DFT results

According to DD-RSH-CAM, V_Zn (q = 0) (site 2 of 3) in Sc2Zn3O6 (space group R3m) (44-atom supercell) has a total magnetization of the cell of 2 μB and a max. atomic spin moment m_s of 0.621 μB.

At the BEEF-vdW level, Cu2ZnGeS2Te2 (space group Fmm2) shows a density of electronic states g(E) within roughly 0.4 eV on either side of the Fermi level of 0.154 states/eV per atom.